The (010) surface of Hg2Zn2STe3 in Cm (8.7 Å thin film) was studied in PBEsol, where its electron affinity equals 4.14 eV.
Within r2SCAN, the (010) surface of MgZn2Se2Te in Cm (4.2 Å thin film) is found to have an electron affinity of 2.94 eV.
The (010) surface of Ga2Al3As5 in Cm (8.0 Å thin film) was studied in PBEsol, where its electron affinity equals 4.23 eV.
Within PBEsol, the (010) surface of HfGeO4 in P21212 (10.0 Å thin film) is found to have an electron affinity of 3.60 eV.
Within r2SCAN+D4, the (11-20) surface of Hg3S2Se in P3m1 (8.4 Å thin film) (remark: doubtful: the cells may differ in a second way, such as a distortion that only some of them made, so their differences needn't come from the stated change) is found to have an electron affinity of 4.73 eV.
Within r2SCAN, the neutral Hf_Zr defect in a sheet of Hf3Zr2Se10 (supercell size: 30 atoms) is found to have an electron affinity of 5.04 eV.
The (11-20) surface of PbCd2STe2 in P3m1 (11.7 Å film) was studied in r2SCAN, where its electron affinity equals 3.53 eV.
A freestanding sheet of Bi2Sb2S3Te3 in Pm (2 monolayers) was studied in r2SCAN+D3(BJ), where its electron affinity equals 4.58 eV.
The (001) surface of WTiO4 in P21 (15.2 Å thin film) was studied in WC, where its electron affinity equals 5.69 eV.
Within r2SCAN, the (110) surface of TiVO4 in I41md (11.4 Å thin film) is found to have an electron affinity of 5.62 eV.
Within r2SCAN+rVV10, the (110) surface of Fr2NaAlCl6 in Fm-3m (14.6 Å film) is found to have an electron affinity of 2.42 eV.
The neutral S_W defect in a sheet of WMoS3Se (supercell size: 36 atoms) was studied in HSE12 (remark: doubtful), where its electron affinity equals 4.83 eV.